Simulation summary

| Formula | Symmetry | Theory | Remark | Result |
|---|---|---|---|---|
| AlYSe3 | Pm, #6 | r2SCAN+rVV10 shifted to the HSE06 gap | - | calculated onset–gap separation (E_onset − E_gap) 0.07 eV; direct-transition absorption onset at α = 10 × 10⁴ cm⁻¹ 2.74 eV; α_direct at λ = 589 nm 0.00 per μm; limiting efficiency of a 0.5-micrometre-thick solar cell based on the direct absorption spectrum 13.0 % |
| AlInBa2Se5 | Cmc21, #36 | r2SCAN+rVV10 shifted to the HSE06 gap | - | calculated onset–gap separation (E_onset − E_gap) 0.16 eV; direct-transition absorption onset at α = 10 × 10⁴ cm⁻¹ 3.06 eV; α_direct at λ = 589 nm 0.23 per μm; limiting efficiency of a 0.5-micrometre-thick solar cell based on the direct absorption spectrum 17.0 % |
| AlCd2AgTe4 | I-42m, #121 | r2SCAN+rVV10 shifted to the HSE06 gap | - | calculated onset–gap separation (E_onset − E_gap) 0.10 eV; direct-transition absorption onset at α = 10 × 10⁴ cm⁻¹ 2.91 eV; α_direct at λ = 589 nm 2.8 per μm; limiting efficiency of a 0.5-micrometre-thick solar cell based on the direct absorption spectrum 23.2 % |
| TlMn3(BO3)4 | C2 | r2SCAN+U shifted to the HSE06 gap | - | calculated onset–gap separation (E_onset − E_gap) 0.42 eV; direct-transition absorption onset at α = 10 × 10⁴ cm⁻¹ 2.89 eV; α_direct at λ = 589 nm 0.00 per μm; limiting efficiency of a 0.5-micrometre-thick solar cell based on the direct absorption spectrum 11.8 % |
| PbSe3 | P21/m, #11 | r2SCAN+rVV10 shifted to the HSE06 gap | - | calculated onset–gap separation (E_onset − E_gap) 0.13 eV; direct-transition absorption onset at α = 10 × 10⁴ cm⁻¹ 0.93 eV; α_direct at λ = 589 nm 31 per μm; limiting efficiency of a 0.5-micrometre-thick solar cell based on the direct absorption spectrum 12.7 % |
| InCrVF6 | P312 | r2SCAN+U shifted to the HSE06 gap | - | calculated onset–gap separation (E_onset − E_gap) 0.11 eV; direct-transition absorption onset at α = 10 × 10⁴ cm⁻¹ 2.63 eV; α_direct at λ = 589 nm 0.00 per μm; limiting efficiency of a 0.5-micrometre-thick solar cell based on the direct absorption spectrum 7.8 % |
| NbAg2KSe4 | Ama2, #40 | r2SCAN+rVV10 shifted to the HSE06 gap | - | calculated onset–gap separation (E_onset − E_gap) 0.19 eV; direct-transition absorption onset at α = 10 × 10⁴ cm⁻¹ 2.66 eV; α_direct at λ = 589 nm 0.00 per μm; limiting efficiency of a 0.5-micrometre-thick solar cell based on the direct absorption spectrum 14.6 % |
| Ba4PdP2 | I-42d | r2SCAN+rVV10 shifted to the HSE06 gap | - | calculated onset–gap separation (E_onset − E_gap) 0.01 eV; direct-transition absorption onset at α = 10 × 10⁴ cm⁻¹ 1.33 eV; α_direct at λ = 589 nm 27 per μm; limiting efficiency of a 0.5-micrometre-thick solar cell based on the direct absorption spectrum 31.0 % |
| La4PrN5 | Immm | r2SCAN shifted to the HSE06 gap | 4f levels left out | calculated onset–gap separation (E_onset − E_gap) 0.10 eV; direct-transition absorption onset at α = 10 × 10⁴ cm⁻¹ 0.98 eV; α_direct at λ = 589 nm 20 per μm; limiting efficiency of a 0.5-micrometre-thick solar cell based on the direct absorption spectrum 23.3 % |
| SrScPO | Pmc21 | r2SCAN shifted to the HSE06 gap | - | calculated onset–gap separation (E_onset − E_gap) 0.26 eV; direct-transition absorption onset at α = 10 × 10⁴ cm⁻¹ 2.95 eV; α_direct at λ = 589 nm 0.00 per μm; limiting efficiency of a 0.5-micrometre-thick solar cell based on the direct absorption spectrum 12.0 % |
| Re2O11P2 | Pnma, #62 | r2SCAN shifted to the HSE06 gap | - | calculated onset–gap separation (E_onset − E_gap) 0.07 eV; direct-transition absorption onset at α = 10 × 10⁴ cm⁻¹ 2.17 eV; limiting efficiency of a 0.5-micrometre-thick solar cell based on the direct absorption spectrum 20.3 % |
| ZrIn3Y3Se8 | R-3m, #166 | r2SCAN+rVV10 shifted to the HSE06 gap | - | calculated onset–gap separation (E_onset − E_gap) 1.03 eV; direct-transition absorption onset at α = 10 × 10⁴ cm⁻¹ 2.05 eV; α_direct at λ = 589 nm 11 per μm; limiting efficiency of a 0.5-micrometre-thick solar cell based on the direct absorption spectrum 7.2 % |
| V3O5 | P-1 | r2SCAN+U shifted to the HSE06 gap | - | calculated onset–gap separation (E_onset − E_gap) 0.12 eV; direct-transition absorption onset at α = 10 × 10⁴ cm⁻¹ 2.02 eV; α_direct at λ = 589 nm 13 per μm; limiting efficiency of a 0.5-micrometre-thick solar cell based on the direct absorption spectrum 23.2 % |
| NpTlCl6 | P-31c, #163 | r2SCAN+rVV10 shifted to the HSE06 gap | - | calculated onset–gap separation (E_onset − E_gap) 0.24 eV; direct-transition absorption onset at α = 10 × 10⁴ cm⁻¹ 2.85 eV; α_direct at λ = 589 nm 0.10 per μm; limiting efficiency of a 0.5-micrometre-thick solar cell based on the direct absorption spectrum 16.3 % |
| Hf3Ba2S8 | C2/m, #12 | r2SCAN+rVV10 shifted to the HSE06 gap | - | calculated onset–gap separation (E_onset − E_gap) 0.19 eV; direct-transition absorption onset at α = 10 × 10⁴ cm⁻¹ 3.43 eV; α_direct at λ = 589 nm 0.00 per μm; limiting efficiency of a 0.5-micrometre-thick solar cell based on the direct absorption spectrum 7.0 % |
| CdYbRb2As2 | P-4m2, #115 | r2SCAN+rVV10 shifted to the HSE06 gap | - | calculated onset–gap separation (E_onset − E_gap) 0.04 eV; direct-transition absorption onset at α = 10 × 10⁴ cm⁻¹ 1.47 eV; α_direct at λ = 589 nm 14 per μm; limiting efficiency of a 0.5-micrometre-thick solar cell based on the direct absorption spectrum 27.4 % |
| titanium dichloride | Pc, #7 | r2SCAN+U+rVV10 shifted to the HSE06 gap | - | calculated onset–gap separation (E_onset − E_gap) 0.00 eV; direct-transition absorption onset at α = 10 × 10⁴ cm⁻¹ 1.95 eV; α_direct at λ = 589 nm 13 per μm; limiting efficiency of a 0.5-micrometre-thick solar cell based on the direct absorption spectrum 24.7 % |
| CeLiCsTe3 | P21/m, #11 | r2SCAN+rVV10 shifted to the HSE06 gap | - | calculated onset–gap separation (E_onset − E_gap) 0.24 eV; direct-transition absorption onset at α = 10 × 10⁴ cm⁻¹ 1.82 eV; α_direct at λ = 589 nm 19 per μm; limiting efficiency of a 0.5-micrometre-thick solar cell based on the direct absorption spectrum 26.3 % |
| IrCrBr6 | C2, #5 | r2SCAN+U+rVV10 shifted to the HSE06 gap | - | calculated onset–gap separation (E_onset − E_gap) 0.13 eV; direct-transition absorption onset at α = 10 × 10⁴ cm⁻¹ 2.77 eV; α_direct at λ = 589 nm 0.00 per μm; limiting efficiency of a 0.5-micrometre-thick solar cell based on the direct absorption spectrum 12.3 % |
| Mg4NaP3 | R-3m, #166 | r2SCAN shifted to the HSE06 gap | - | calculated onset–gap separation (E_onset − E_gap) 0.50 eV; direct-transition absorption onset at α = 10 × 10⁴ cm⁻¹ 3.38 eV; α_direct at λ = 589 nm 0.00 per μm; limiting efficiency of a 0.5-micrometre-thick solar cell based on the direct absorption spectrum 10.1 % |
| VSbSe4 | C2/m, #12 | r2SCAN+rVV10 shifted to the HSE06 gap | - | calculated onset–gap separation (E_onset − E_gap) 0.07 eV; direct-transition absorption onset at α = 10 × 10⁴ cm⁻¹ 0.80 eV; α_direct at λ = 589 nm 32 per μm; limiting efficiency of a 0.5-micrometre-thick solar cell based on the direct absorption spectrum 17.6 % |
| UCu2Tl2Se4 | C2/m, #12 | r2SCAN+rVV10 shifted to the HSE06 gap | - | calculated onset–gap separation (E_onset − E_gap) 0.49 eV; direct-transition absorption onset at α = 10 × 10⁴ cm⁻¹ 2.45 eV; α_direct at λ = 589 nm 0.59 per μm; limiting efficiency of a 0.5-micrometre-thick solar cell based on the direct absorption spectrum 17.4 % |
| Ag2ZnF5 | Cc | r2SCAN shifted to the HSE06 gap | - | calculated onset–gap separation (E_onset − E_gap) 0.10 eV; direct-transition absorption onset at α = 10 × 10⁴ cm⁻¹ 0.83 eV; α_direct at λ = 589 nm 11 per μm; limiting efficiency of a 0.5-micrometre-thick solar cell based on the direct absorption spectrum 21.5 % |
| InFe2Cl8 | Cm, #8 | r2SCAN+U+rVV10 shifted to the HSE06 gap | - | calculated onset–gap separation (E_onset − E_gap) 0.18 eV; direct-transition absorption onset at α = 10 × 10⁴ cm⁻¹ 1.39 eV; α_direct at λ = 589 nm 0.00 per μm; limiting efficiency of a 0.5-micrometre-thick solar cell based on the direct absorption spectrum 14.7 % |